formula  symmetry  system  functional  remark  result
HgAlSbTe  R3m  -  PET-OMAD-S+D3(BJ) (machine-learned potential)  without LO-TO splitting  highest-frequency Γ mode without LO–TO splitting 317 cm⁻¹
tetragonal Ba₂HFI₂  P4̄m2, No. 115  [110] axis strained uniaxially by -0.8%  GGA-PBEsol  -  softest optical mode frequency at q = 0 (negative if unstable) 64.49 cm⁻¹; direction-averaged optical dielectric constant 4.380; mean long-wavelength refractive index 2.093
Ag$_{2}$CuAl  P4mm  -  GGA-PBEsol  -  C13 118.5 GPa; C33 132.1 GPa; C44 74.14 GPa; direction-averaged ω$_{p}$ 7.627 eV; bare in-plane plasma frequency ω$_{p}$,ab 7.822 eV; free-carrier plasma energy in the c direction 7.221 eV
Li$_{2}$AuI  Fm-3m  -  r²SCAN  -  formation enthalpy -0.65 eV/atom
TeAsBr  P6$_{3}$mc  -  DFT-LDA  -  m$_{e}$* 0.21 m0
Ba$_{2}$Mn$_{4}$PbGe$_{3}$  Amm2  -  DFT-LDA  -  total magnetic moment per atom 0.77 μB/atom
SrCaCd$_{2}$  Amm2  using the SrCaAg$_{2}$ cell parameters  vdW-DF-cx  -  DOS within ~0.2 eV of E$_{F}$ 0.865 states/eV per atom; mean Fermi speed 4.075 10⁵ m/s
Cs$_{2}$MgPbSe$_{3}$S  Cm  -  r²SCAN  -  formation enthalpy -1.07 eV/atom